Q: What does r2SCAN give for an interstitial Cu atom (Cu_i) in zeta-V2O5 in #12 (remark: may include the filling of a band)?
A: The interstitial copper binding energy is 1.04 eV.

Q: What does r2SCAN+rVV10 give for an interstitial Cu atom (Cu_i) in monoclinic Hg4 Li8 Pb1 Sn3 Te16 in #6 (remark: with one Li atom pushed out of its site, may include the filling of a band)?
A: The interstitial copper binding energy is -0.12 eV.

Q: What does r2SCAN give for an interstitial Cu atom (Cu_i) in orthorhombic In14 N16 W1 in #31 (remark: may include the filling of a band)?
A: The interstitial copper binding energy is 0.24 eV.

Task: estimate the r2SCAN+rVV10 result for an interstitial Cu atom (Cu_i) in monoclinic Cd2 Hg1 Te3 in #9.
Answer: interstitial copper binding energy -1.77 eV, relaxation volume of one Cu interstitial 18.6 Å3 and difference in total cell magnetic moment (with minus without one interstitial Cu atom) 0.00 μB

Task: estimate the r2SCAN+rVV10 result for an interstitial Cu atom (Cu_i) in rhombohedral In1 Mg2 Sc7 Se2 Te14 Ti1 in #160 (remark: in a cell of 27 atoms, may include the filling of a band).
Answer: interstitial copper binding energy -0.02 eV

Task: estimate the r2SCAN+rVV10 result for interstitial Cu in Mg2HfSn2Se8 in P212121 (remark: may include the filling of a band).
Answer: interstitial copper binding energy 0.07 eV

Q: What does r2SCAN give for an interstitial Cu atom (Cu_i) in tetragonal Ge1 O6 Pb2 in #136?
A: The interstitial copper binding energy is 0.26 eV, the relaxation volume of one Cu interstitial is 27.1 Å3 and the difference in total cell magnetic moment (with minus without one interstitial Cu atom) is 0.91 μB.